Calculated properties

rutile titanium(IV) oxide, Co on the Ti site, Q = +1, S = 1, ~C1 / PBEsol on HSE06 geometries (remark: this charge is never the stable one) / net spin on all the Co atoms: 0.86 electrons / net spin on all the O atoms: 1.20 electrons / net spin on all the Ti atoms: -0.06 electrons
the aqueous cleavage of the Ga-O bond of GaF2(H2O)-OGa(OH)2(H2O) (a cluster model of Ga2O3) by acid hydrolysis with H3O⁺, 3 further explicit waters, etchant at 1 mol/L, hydrolysis / ωB97M-V/SMD//B3LYP-D4 (remark: this method missed its lab check; includes the metal's uptake of water; the metal may hold too few waters; forms with a further bridge, which can be much lower, were left out) / electronic energy of the reactant complex relative to the separated reactants: -118.3 kJ/mol / electronic energy of the product complex relative to the separated reactants: -106.2 kJ/mol